Computed values

Task: estimate the HSE06 result for NaHoO$_2$ (C2/m, no. 12) (P2/m configuration, 50% heteroatomic pairs).
Answer: max. atomic spin moment m$_s$ 3.954 Bohr magnetons

Q: What does HSE06 give for CrV$_2$S$_4$ (P$\bar{1}$, no. 2)?
A: The max. atomic spin moment m$_s$ is 2.780 Bohr magnetons.